Simulation summary

| crystal | case | functional | remark | result |
|---|---|---|---|---|
| amorphous indium gallium zinc oxide with an atomic ratio of In:Ga:Zn = 4:1:1 | Zn atom (bonded to 5 O at 1.96 to 2.35 Å), pristine, quenched model 5 | r2SCAN | such values missed their lab check; a learned potential made the glass | C_Q (e²qQ/h) of ⁶⁷Zn 11.1 MHz; quadrupolar asymmetry parameter η$_{Q}$ 0.61 |
| InGaZnO$_{4}$ (amorphous, quench rate = 3 K/ps) | Zn atom (bonded to 4 O; 3.89 Å from the defect) at an O vacancy holding one H (charge +1; as H on metal; the missing O was bonded to 2 In and 2 Zn; nearest metals Zn at 1.9 Å, In at 2.0 Å, Zn at 2.3 Å, In at 2.4 Å and Ga at 3.4 Å) | LAK on r2SCAN geometries | such values missed their lab check; a learned potential made the glass | C_Q (e²qQ/h) of ⁶⁷Zn -24.4 MHz |
| amorphous indium gallium zinc oxide with an atomic ratio of In:Ga:Zn = 1:4:1 | Zn atom (bonded to 5 O; 3.14 Å from the defect) at an O vacancy (charge 0; the missing O was bonded to 1 In, 2 Ga and 1 Zn; nearest metals Ga at 1.5 Å, Zn at 1.8 Å, In at 2.3 Å, Ga at 2.8 Å and Zn at 3.1 Å) | HSE06 on r2SCAN geometries | such values missed their lab check; a learned potential made the glass | C_Q (e²qQ/h) of ⁶⁷Zn -20.0 MHz |
| a-InZnO (In:Zn = 2:1) | Zn atom (bonded to 3 O; to 4 O without the defect; 2.14 Å from the defect) at an O vacancy (charge +2; the missing O was bonded to 3 In and 1 Zn; nearest metals Zn at 2.1 Å, In at 2.4 Å, In at 2.5 Å, In at 3.0 Å and Zn at 3.7 Å) | r2SCAN | such values missed their lab check; a learned potential made the glass; includes a lasting rearrangement of the glass | C_Q (e²qQ/h) of ⁶⁷Zn 48.3 MHz; quadrupolar asymmetry parameter η$_{Q}$ 0.21 |
| amorphous indium gallium zinc oxide with an atomic ratio of In:Ga:Zn = 1:1:2 | Zn atom (with a share of the trapped electrons; neighbours O at 1.99, 2.02 and 2.13 Å; nearest metal Zn at 2.50 Å; 1.62 Å from the defect) at an O vacancy (charge 0; the missing O was bonded to 1 In and 2 Zn; nearest metals Zn at 1.6 Å, Zn at 1.6 Å, In at 2.1 Å, Zn at 2.8 Å and In at 3.0 Å) | HSE06 on r2SCAN geometries | such values missed their lab check; a learned potential made the glass | C_Q (e²qQ/h) of ⁶⁷Zn 15.0 MHz; quadrupolar asymmetry parameter η$_{Q}$ 0.71 |
| a-GaZnO (Ga:Zn = 2:1) | Zn atom (bonded to 5 O at 1.93 to 2.28 Å), pristine, quenched model 5 | HSE06 on r2SCAN geometries | such values missed their lab check; a learned potential made the glass; the sign means little, as η is near 1 | C_Q (e²qQ/h) of ⁶⁷Zn -34.4 MHz |
| a-GaZnO (Ga:Zn = 1:5) | Zn atom (bonded to 4 O; 3.64 Å from the defect) at interstitial H (charge -1; as H on metal; nearest metals Zn at 1.6 Å, Zn at 1.6 Å, Zn at 2.8 Å, Zn at 2.9 Å and Zn at 3.2 Å) | r2SCAN | such values missed their lab check; a learned potential made the glass; usually not the lowest form at this charge; includes a lasting rearrangement of the glass | C_Q (e²qQ/h) of ⁶⁷Zn 30.0 MHz; quadrupolar asymmetry parameter η$_{Q}$ 0.48 |
| a-GaZnO (Ga:Zn = 1:2) | Zn atom (bonded to 4 O; 3.32 Å from the defect) at an O vacancy holding one H (charge -1; as H on metal; the missing O was bonded to 3 Ga; nearest metals Ga at 1.5 Å, Ga at 1.9 Å, Ga at 2.0 Å, Zn at 2.5 Å and Zn at 3.4 Å) | HSE06 on r2SCAN geometries | such values missed their lab check; a learned potential made the glass; it may ionize in a larger cell; metals trap two of the electrons, and in HSE06 such forms are almost never as stable as charge +1 | C_Q (e²qQ/h) of ⁶⁷Zn 18.0 MHz |
| amorphous In-Zn oxide (In:Zn = 1:3) | Zn atom (neighbours O at 1.87, 1.92, 2.03 and 2.48 Å; nearest metal In at 2.77 Å; 2.54 Å from the defect) at an O vacancy (charge +2; the missing O was bonded to 4 Zn; nearest metals Zn at 2.2 Å, Zn at 2.4 Å, Zn at 2.5 Å, Zn at 2.8 Å and Zn at 3.5 Å) | LAK on r2SCAN geometries | such values missed their lab check; a learned potential made the glass; the sign means little, as η is near 1 | C_Q (e²qQ/h) of ⁶⁷Zn 40.2 MHz; quadrupolar asymmetry parameter η$_{Q}$ 0.83 |
| amorphous indium gallium zinc oxide with an atomic ratio of In:Ga:Zn = 2:1:3 | Zn atom (bonded to 3 O; 3.68 Å from the defect) at an O vacancy holding one H (charge -1; as H on metal; the missing O was bonded to 3 In and 1 Zn; nearest metals In at 2.0 Å, In at 2.1 Å, Zn at 2.4 Å, Zn at 3.2 Å and Zn at 3.2 Å) | HSE06 on r2SCAN geometries | such values missed their lab check; a learned potential made the glass; it may ionize in a larger cell; metals trap two of the electrons, and in HSE06 such forms are almost never as stable as charge +1; includes a lasting rearrangement of the glass | C_Q (e²qQ/h) of ⁶⁷Zn -18.4 MHz |
| a-GaZnO (Ga:Zn = 5:1) | Zn atom (bonded to 5 O; to 6 O without the defect; 3.84 Å from the defect) at interstitial H (charge +1; as a hydroxyl; nearest metals Ga at 2.3 Å, Ga at 2.8 Å, Ga at 2.9 Å, Zn at 2.9 Å and Ga at 3.1 Å) | LAK on r2SCAN geometries | such values missed their lab check; a learned potential made the glass | C_Q (e²qQ/h) of ⁶⁷Zn 11.8 MHz |
| amorphous indium gallium zinc oxide with an atomic ratio of In:Ga:Zn = 3:2:1 | Zn atom (bonded to 4 O; 3.75 Å from the defect) at an O vacancy (charge +2; the missing O was bonded to 1 In, 1 Ga and 1 Zn; nearest metals Ga at 2.1 Å, Zn at 2.1 Å, In at 2.2 Å, Ga at 3.1 Å and Ga at 3.3 Å) | LAK on r2SCAN geometries | such values missed their lab check; a learned potential made the glass | C_Q (e²qQ/h) of ⁶⁷Zn -17.0 MHz |
| a-GaZnO (Ga:Zn = 1:1) | Zn atom (bonded to 4 O; 3.97 Å from the defect) at interstitial H (charge +1; as a hydroxyl; nearest metals Ga at 2.4 Å, Zn at 2.6 Å, Ga at 3.2 Å, Zn at 3.4 Å and Zn at 3.6 Å) | HSE06 on r2SCAN geometries | such values missed their lab check; a learned potential made the glass; includes a lasting rearrangement of the glass | C_Q (e²qQ/h) of ⁶⁷Zn 21.4 MHz |
| a-InZnO (In:Zn = 1:2) | Zn atom (bonded to 4 O at 1.93 to 2.01 Å), pristine, quenched model 3 | r2SCAN | such values missed their lab check; a learned potential made the glass | C_Q (e²qQ/h) of ⁶⁷Zn -14.8 MHz; quadrupolar asymmetry parameter η$_{Q}$ 0.47 |
| a-InZnO (In:Zn = 1:5) | Zn atom (bonded to 4 O; 3.96 Å from the defect) at an O vacancy (charge +2; the missing O was bonded to 3 In and 1 Zn; nearest metals In at 2.3 Å, In at 2.4 Å, In at 2.7 Å, Zn at 2.8 Å and Zn at 3.2 Å) | HSE06 on r2SCAN geometries | such values missed their lab check; a learned potential made the glass | C_Q (e²qQ/h) of ⁶⁷Zn 42.5 MHz |
| amorphous indium gallium zinc oxide with an atomic ratio of In:Ga:Zn = 5:1:6 | Zn atom (bonded to 4 O at 1.97 to 2.03 Å), pristine, quenched model 6 | HSE06 on r2SCAN geometries | such values missed their lab check; a learned potential made the glass | C_Q (e²qQ/h) of ⁶⁷Zn -8.6 MHz |